DFT results

| Compound | Symmetry | Theory | Bulk modulus K [GPa] |
|---|---|---|---|
| α-LiSiON | - | r²SCAN | 112 |
| monoclinic Ca₅N₂S₂ | C2/m | r²SCAN | 65 |
| SrAu2Zn2 | I4/mmm | r²SCAN | 72 |
| Ag2Mn(BO3)2 | R-3 | r2SCAN+U | 129 |
| tetragonal Ni₂CuZn₅ | I4/mmm | r²SCAN | 142 |
| monoclinic SrHCl₃ | P2₁/c | r²SCAN | 28 |
| orthorhombic CaRhIn₄ | Pmma | r²SCAN | 68 |
| monoclinic ordered MgSnAs₀.₅P₁.₅ | C2 | r2SCAN+rVV10 | 62 |